Calculated properties

With r2SCAN, we obtain for tetragonal CaNi$_4$In$_2$ [I4/mcm, No. 140] a perceptual lightness L* of 77, an a* value of -1, a b* of 8 and a C*$_{ab}$ of 8.
With r2SCAN, we obtain for rhombohedral Cu$_5$Zn$_5$Ga$_2$ [R$\bar{3}$m, No. 166] a perceptual lightness L* of 82, an a* value of 0.00, a b* of -2 and a C*$_{ab}$ of 2.
Calculations on ScGa6Al [P4/mmm] with r2SCAN yield a perceptual lightness L* of 92, an a* value of 0.00, a b* of 1 and a C*$_{ab}$ of 1.
Calculations on monoclinic TiTa$_6$W$_2$ [C2/m, No. 12] with r2SCAN yield a perceptual lightness L* of 75, an a* value of 3, a b* of 1 and a C*$_{ab}$ of 3.